Calculated properties

monoclinic hafnia (P2$_{1}$/c), titanium at an interstitial site, charge +1, spin 1/2, about Ci symmetry, nucleus: O with 1 Ti at 2.02 Å and 3 Hf at 2.15 to 2.17 Å, 2.02 Å from the atom with the most spin, mean of 2 alike / r2SCAN on HSE06 geometries / e²qQ/h for ¹⁷O: 1.05 MHz / ∫(ρ↑ − ρ↓) dV over the atom's Voronoi cell: 0.037 electrons
α-quartz silicon dioxide (P3$_{2}$21), complex formed by germanium incorporated on the silicon sublattice and boron incorporated on the silicon sublattice, charge +1, spin 1, about C1 symmetry, nucleus: O with 1 B at 1.46 Å and 1 Si at 1.69 Å, with the most spin / r2SCAN on HSE06 geometries (remark: HSE06, which gave the structure, may spread the hole too far) / e²qQ/h for ¹⁷O: 8.56 MHz / ∫(ρ↑ − ρ↓) dV over the atom's Voronoi cell: 0.482 electrons
alpha-aluminum oxide (R$\bar{3}$c), complex formed by an oxygen self-interstitial and carbon incorporated on the aluminum sublattice, charge +2, spin 1/2, about C1 symmetry, nucleus: O with 1 O at 1.40 Å and 1 C at 1.41 Å, part of the defect, 2.08 Å from the atom with the most spin / PBEsol on HSE06 geometries (remark: the sign means little, as η is near 1) / e²qQ/h for ¹⁷O: 16.1 MHz